DFT results

Fe2PtCo (space group Pmmm) by DFT (r2SCAN) (remark: doubtful: it includes the strain energy of another functional's geometry) -> formation energy per atom -0.15 eV per atom
Ba2CuMn2As4 (space group Ibam) by DFT (PBE) -> formation energy per atom -0.62 eV per atom
BaSrHfPbO6 (space group F-43m, no. 216) by SCAN -> formation energy per atom -2.81 eV per atom
MoSeTe (space group P-3m1) by PBE+D3(BJ) -> formation energy per atom -0.45 eV per atom
Fe2PtNi5 (space group Pmm2) by vdW-DF-C09 (remark: doubtful: it includes the strain energy of another functional's geometry) -> formation energy per atom -0.11 eV per atom
In8P3As2Sb3 (space group Pm, no. 6) by DFT (LDA) (remark: doubtful: it includes the strain energy of another functional's geometry) -> formation energy per atom -0.14 eV per atom
ZnCdTa2O7 (space group Imma, no. 74) by DFT (r2SCAN) -> formation energy per atom -2.45 eV per atom
K3In3Bi2 (space group P-6m2, no. 187) by DFT (r2SCAN) -> formation energy per atom -0.16 eV per atom
SrBiS2F, sheet by LAK -> formation energy per atom -2.01 eV per atom
Co2Zn11 (space group I-43m, no. 217) by SevenNet-l3i5 (machine-learned potential) -> formation energy per atom -0.11 eV per atom
Co3V2Si4 (space group P-3m1, no. 164) by MACE-MPA-0 (machine-learned potential) -> formation energy per atom -0.32 eV per atom
InAl2GaO6 (space group R3, no. 146) by MACE-MPA-0 (machine-learned potential) -> formation energy per atom -2.46 eV per atom